## rhombohedral AuInSeTe(11-20) in R3m, rhombohedral, 4.5 Å film
rev-vdW-DF2 results
E_vac − E_VBM: 5.7 eV

## BeCl2 in P-3m1, sheet, 1 layer
r2SCAN+D4 results
E_vac − E_VBM: 8.0 eV